Simulation summary

Crystal & Case & Method & Remark & Transition level above valence band of amorphous InGaZn4O7 (+1/0) [eV] \\
\hline
O_i point defect near the interface of a-HfO$_{2}$ on a-InGaZn$_{4}$O$_{7}$ & inside the amorphous HfO$_{2}$ film, 2.4 Å off interface 1, +2 state bonded to 3 hafnium and 1 oxygen, -2 state bonded to 4 hafnium & DFT (r2SCAN) & one site in one model; one charge is only metastable; the glass itself may hold the carrier; the defect moves or rebonds away from this site; its depth differs with its charge; the same calculation in HSE06 missed its lab check & -0.37 \\
N replacing O near the interface of an amorphous Al$_{2}$O$_{3}$ layer on amorphous InGaZn$_{4}$O$_{7}$ & d = 0.3 Å from interface 1 into a-Al$_{2}$O$_{3}$, first shell 1 Al / 1 Ga / 2 Zn & DFT (r2SCAN) & one site in one model; a metastable level in HSE06; the glass itself may hold the carrier; includes a wider rearrangement of the stack; not converged with the cell's size; the same calculation in HSE06 missed its lab check & 0.16 \\